Computed values

the gas-phase reaction AlMeCl2(NH2Me) → AlMeCl2 + MeNH2 was studied in a collision-limit estimate on ωB97M-V//PBE0-D3(BJ) (remark: not checked against measurements), where its log10 of an upper bound on the high-pressure rate constant in s⁻¹ (200 °C) equals 1.8, its log10 of an upper bound on the high-pressure rate constant in s⁻¹ (300 °C) equals 4.6 and its log10 of an upper bound on the high-pressure rate constant in s⁻¹ (400 °C) equals 6.6.
Experiment gives ZrO2 (P21/c) a thermal conductivity of 7.1 W/(m K) (monoclinic, ceramic, 298 K). monoclinic zirconium(IV) oxide (No. 14) (spherical average) was studied in PBEsol (partly with r2SCAN force constants) + Boltzmann transport (3- and 4-phonon and isotope scattering) (remark: not checked against measurements; the host's anharmonic force constants fit less well than usual), where its lattice thermal conductivity at 200 K equals 17.6 W/(m K), its lattice thermal conductivity at 300 K equals 10.7 W/(m K), its lattice thermal conductivity at 400 K equals 7.89 W/(m K) and its lattice thermal conductivity at 600 K equals 5.37 W/(m K).
the gas-phase dissociation Ta(iPr)F4 → TaF4 + iPr was studied in ωB97M-V//ωB97X-D3(BJ) (remark: not checked against measurements), where its bond dissociation energy at 0 K equals 2.70 eV.
Si2Cl6_ads → 2 SiCl3_ads on IrSi(011) (Si-term., b < a < c) was studied in RPBE//rev-vdW-DF2 (remark: only an estimate, as no saddle converged), where its energy of the transition state relative to the gas-phase reactant equals 1.54 eV.
The band of the bend of OH bonded to two Al (the highest in wavenumber of 3 such; 4 modes per cell) at the reacting site after the step O-H* + MoF6 → O-MoF5* + HF on OH-terminated α-Al2O3(0001) with 15.3 bridging OH nm⁻² (1.4 nm² supercell) was studied in r2SCAN+rVV10 (remark: such values missed their lab check in r2SCAN+rVV10; the product may have lower forms), where its harmonic wavenumber (intensity-weighted mean) equals 963 cm-1 and its harmonic wavenumber with D in place of H equals 739 cm-1.
Within scalar-relativistic MP2, an isolated F⁰–F⁰ atom pair (lowest electronic state obtained, classical binary collision, repulsive part of the potential only, energy in the centre-of-mass frame) (remark: not checked against measurements) is found to have a momentum-transfer cross section (at 100 eV) of 1.41 Å².
Within r2SCAN+rVV10, the band of the rock of CH3 bonded to Si (mixed with the motion of the slab's own bonds; 16 modes per cell) on α-cristobalite SiO2(101) with 4.9 Si-CH3 per nm² (1.6 nm² cell) (remark: such values missed their lab check in r2SCAN+rVV10; less sure, as it couples to atoms that were held) is found to have a harmonic wavenumber of the band's lowest mode of 797 cm-1, a harmonic wavenumber of the band's highest mode of 835 cm-1, a harmonic wavenumber (as seen by a field normal to the surface) of 809 cm-1 and a harmonic wavenumber (as seen by a field parallel to the surface) of 800 cm-1.
dissociative ionization of gaseous CaH2 into CaH + H⁺ + 2 e⁻ by electron impact was studied in CCSD(T)//ωB97X-D3(BJ) (remark: not checked against measurements), where its thermochemical threshold energy at 0 K equals 16.20 eV.
AlCl3 adsorbed on clean (110) surface of tungsten (1.13 nm² surface unit cell) was studied in r2SCAN+rVV10, where its molecular adsorption energy (negative if bound) equals -2.72 eV.
A zinc dopant on a silicon site (Zn_{Si}) in 4H-carborundum (No. 186) (4H polytype, charge -1, spin 1/2, on the hexagonal site of Si, about Cs symmetry, nucleus: Zn with 4 C at 2.00 to 2.17 Å, part of the defect, 2.17 Å from the atom with the most spin) was studied in r2SCAN on HSE06 geometries (remark: the isotropic part lacks core polarization), where its isotropic ⁶⁷Zn hyperfine coupling a equals -33.1 MHz and its axial ⁶⁷Zn hyperfine coupling b (A∥ = a + 2b) equals 10.8 MHz.
rutile TiO2 ((111)-oriented film strained by 25% of its lattice mismatch with MoO2, C2/c phase) was studied in r2SCAN+rVV10 (remark: not checked against measurements), where its strain energy relative to the stress-free cell equals 7.2 meV per formula unit, its mean in-plane stress (positive if tensile) equals 2.8 GPa, its strain imposed on the film's plane through the basal lattice constant (positive if tensile) equals 1.44 % and its strain imposed on the film's plane through lattice constant c (positive if tensile) equals -1.44 %.
A scandium self-interstitial (Sc_{i}) in AlSc (No. 221) (with one Al atom displaced off-site) was studied in RPBE (remark: may depend on the cell's size; it's magnetic in only some functionals), where its local magnetic moment of the Sc defect atom along the cell's equals 0.00 μB.
Within r2SCAN with semicore states, an O atom (bonded to 3 In at 2.03 to 2.07 Å) in amorphous In-Zn oxide (In:Zn = 5:1) (defect-free, quenched sample 2) (remark: such values missed their lab check; a learned potential made the glass) is found to have a quadrupole coupling C_Q of ¹⁷O of 5.37 MHz.
Co on Si's site in diamond cubic Si (Fd-3m) (in its lowest form at each charge) was studied in HSEsol, where its isotropic principal value of the elastic dipole (positive if it expands the crystal) (charge -2, Fermi level at the valence band top) equals -1.1 eV.
an isolated pair of neutral Li and Si atoms (lowest electronic state found, classical scattering by the repulsive part of the potential, Si striking Li at rest, by laboratory energy) was studied in scalar-relativistic r2SCAN (remark: not checked against measurements), where its nuclear stopping cross section (at 505 eV) equals 218 eV Å², its nuclear stopping cross section (at 1514 eV) equals 312 eV Å², its nuclear stopping cross section (at 5047 eV) equals 351 eV Å² and its nuclear stopping cross section (at 15140 eV) equals 317 eV Å².
An In atom (bonded to 5 O; 3.93 Å from the defect) at interstitial H (charge +1; as a hydroxyl; nearest metals Ga at 2.5 Å, Zn at 2.5 Å, Zn at 2.7 Å, Ga at 2.8 Å and Ga at 3.0 Å) in am-InGaZnO4 was studied in r²SCAN (remark: not checked against measurements; a learned potential made the glass; includes a lasting rearrangement of the glass; without the cell's charged background, about 0.2 eV higher per unit of positive charge; with the core hole its sign may differ), where its initial-state In 1s binding-energy shift (relative to its element's mean in the defect-free film) equals 0.38 eV and its initial-state In 1s binding-energy shift (relative to the same atom without the defect) equals 0.03 eV.
YAu2 (I4/mmm) (r2SCAN structure) was studied in r²SCAN, where its product ρλ of resistivity and mean free path (constant mean free path, along a) equals 17.2 ×10⁻¹⁶ Ω m², its product ρλ of resistivity and mean free path (constant mean free path, along c) equals 13.8 ×10⁻¹⁶ Ω m² and its product ρλ of resistivity and mean free path (constant mean free path, from the conductivity's mean over directions) equals 15.9 ×10⁻¹⁶ Ω m².
Within r2SCAN with HSE06 band edges, an interstitial magnesium atom (Mg_{i}) in zinc-blende boron monophosphide (No. 216) (at the chemical-potential limit giving the lowest formation energy, Δμ(Mg) = -0.91 eV (elemental reference)) (remark: a lower state may be missing; not checked against measurements) is found to have a formation energy with Fermi level at valence band top (charge +2) of 4.12 eV, a formation energy with Fermi level at valence band top (charge +1) of 5.76 eV and a formation energy with Fermi level in mid gap of 6.08 eV.
the gas-phase ligand exchange TiCl4 + AlH(CH3)2 → TiHCl3 + Al(CH3)2Cl was studied in CCSD(T)//ωB97X-D3(BJ) (remark: not checked against measurements), where its reaction enthalpy at 298 K equals 0.1 kJ/mol.
Within ωB97M-V with measured sublimation enthalpies and rev-vdW-DF2's formation energy of the solid, the reaction Co(acac)2(g) + SiHCl3(g) + 2 H2(g) → CoSi(s) + 2 CH3CCH(g) + C2H4(g) + 2 CO(g) + 3 HCl(g) + 2 H2O(g) (acac: acetylacetonate) (remark: this method missed its lab check) is found to have a reaction enthalpy at 298 K of 6.19 eV.
Within r2SCAN+rVV10, the reaction [C5H7O2]* + Hf(MeCp)2Me(OMe) → Me* + [C5H7O2]Hf(MeCp)2(OMe) (Hf(MeCp)2Me(OMe) = methoxo(methyl)bis(methylcyclopentadienyl)hafnium) at a full inhibitor layer of acetylacetone (enol) (bound by Hacac + NH2* → C5H7O2* + NH3; 3.4 per nm²), less one molecule per cell, on amorphous Si3N4 with 4.3 NH2 and 4.3 NH per nm² (1.16 nm² cell) (remark: not checked against measurements; a higher saddle may lie on the way; an unconfirmed saddle; its edge-sharing tetrahedra may be unusually reactive; one patch of a glass that a learned potential made; the slab has a lower form) is found to have a transition-state energy (relative to the separated reactants) of 2.49 eV and an activation barrier (from the adsorbed state) of 3.40 eV.
Within ωB97M-V/SMD//B3LYP-D4, the first intermediate in the aqueous cleavage of the Si-O bond of Si(OH)3-OSi(OH)3 (a cluster model of SiO2) by HF with H3PO4 (3 further explicit waters, etchant at 1 mol/L, its parts already together, associative path; at this point: adduct) is found to have a Si-O Wiberg bond order (bond to the leaving group) of 0.65, an intrinsic atomic orbital charge on the central Si of 1.92 e, an intrinsic atomic orbital charge on the leaving O of -1.02 e and a Si-F Wiberg bond order (new bond) of 0.47.
the gas-phase reaction WF6 + SiH4 → WHF5 + SiH3F was studied in PBE0-D3(BJ), where its magnitude of the transition state's imaginary frequency equals 174 cm-1, its Si-H distance in the transition state (breaking bond) equals 1.682 Å, its W-F distance in the transition state (breaking bond) equals 2.085 Å, its W-H distance in the transition state (forming bond) equals 1.825 Å and its F-Si distance in the transition state (forming bond) equals 1.866 Å.
Within r²SCAN, W on Al's site in Ni2Al3 (P-3m1) (the 2d Al site) (remark: not checked against measurements) is found to have a formation energy relative to that of W's most stable site (extreme Ni-rich limit, where a native defect costs no energy) of 0.76 eV, a formation energy relative to that of W's most stable site (extreme Al-rich limit, where a native defect costs no energy) of 1.42 eV and a formation energy relative to that of W's most stable site (chemical potentials midway between their two extremes) of 1.09 eV.